With transition-state theory on HSE06-D3(BJ)//r²SCAN+rVV10, we obtain for the reaction O-Si(SiCl3)Cl2* + H2O → O-Si(SiCl3)Cl(OH)* + HCl (co-reactant's ligand exchange; following O-H* + Si2Cl6 → O-Si(SiCl3)Cl2* + HCl; the grafted Si is bonded to one O of the surface; SiCl3 = trichlorosilyl) on amorphous SiO2 with 4.1 OH per nm² (1.45 nm² cell) (remark: r2SCAN+rVV10 missed its lab check on barriers; a higher saddle may lie on the way; one patch of a glass that a learned potential made) a log rate (base 10, s⁻¹ per free site) with the gas at 1 Torr as the initial state, at 100 °C of -1.2, a log rate (base 10, s⁻¹ per free site) with the gas at 1 Torr as the initial state, at 200 °C of -0.8, a log rate (base 10, s⁻¹ per free site) with the gas at 1 Torr as the initial state, at 300 °C of -0.5, a log rate (base 10, s⁻¹ per free site) with the gas at 1 Torr as the initial state, at 400 °C of -0.3, a log10[k(100 °C)/s⁻¹], starting from the adsorbed state of 3.7 and a log10[k(200 °C)/s⁻¹], starting from the adsorbed state of 5.2.
With transition-state theory on HSE06-D3(BJ)//r²SCAN+rVV10 with a CCSD(T) cluster correction, we obtain for the etch step (*Si)SiF3 + HF(g) → *SiH + SiF4(g) (HF breaking the last Si-Si back bond; once the site has reacted with 2 HF) on Si(110), with one H on each top Si atom (1.25 nm² cell) (remark: r2SCAN+rVV10 missed its lab check on barriers) a log10 of the rate of passage through the TS in s⁻¹ per free site from the gas-phase reactant at 1 Torr and 25 °C of -25.7, a log10 of the rate of passage through the TS in s⁻¹ per free site from the gas-phase reactant at 1 Torr and 250 °C of -13.6, a log10 of the rate of passage through the TS in s⁻¹ per free site from the gas-phase reactant at 1 Torr and 600 °C of -7.1 and a log base 10 of the per-second reaction rate constant of the adsorbed species at 25 °C of -19.1.